Simulation summary

Q: What does DFT (PBEsol) give for polar o-ZrO2 with 6.25% of the cations replaced by Lu and 1.56% of the O sites left vacant as compensation ((111) film at +2% biaxial strain, one quasi-random Zr30Lu2O63 cell, lowest unconstrained path found for polarization reversal in 32 formula units) (remark: not checked against measurements)?
A: The activation barrier for ferroelectric switching is 11.6 meV per formula unit.

Q: What does HSE06 on r2SCAN+rVV10 geometries give for polar o-ZrO2 with 6.25% of the cations replaced by Nd and 1.56% of the O sites left vacant as compensation ((001) film at -2% biaxial strain, one quasi-random Zr30Nd2O63 cell, uniform polarization reversal with oxygen crossing the cation planes, through Pbcm) (remark: not checked against measurements)?
A: The activation barrier for ferroelectric switching is 140.7 meV per formula unit.

Q: What does DFT-LDA give for polar o-HfO2 with 6.25% of the cations replaced by Y and 1.56% of the O sites left vacant as compensation ((111) film at 0% biaxial strain, one quasi-random Hf30Y2O63 cell, uniform polarization reversal through the tetragonal structure) (remark: not checked against measurements)?
A: The activation barrier for ferroelectric switching is 60.9 meV per formula unit, the E_reversed − E_initial (dopants fixed in place) is 16.3 meV per formula unit and the ½ΔP on switching, c-axis component is 51.7 μC/cm².

Task: estimate the r2SCAN+rVV10 result for polar orthorhombic (Pca21) Hf0.5Zr0.5O2 with uncompensated vacancies on 1.56% of the O sites ((001) film at +2% biaxial strain, one quasi-random Hf16Zr16O63 cell, lowest unconstrained path found for polarization reversal in 32 formula units) (remark: not checked against measurements; the path passes a structure below both polar states; the saddle is unconfirmed; a path that begins at a vacancy wasn't tried).
Answer: activation barrier for ferroelectric switching 25.4 meV per formula unit